Calculated properties

[r2SCAN] Ti₂HfSiO₈ (Pmmn), same cell size and shape as HfSn₂SiO₈: median of the optical transition energies = 6.302 eV
[HSE06] Zn₅Hg₃S₆Se₂ (P3m1): theoretical energy gap = 0.73 eV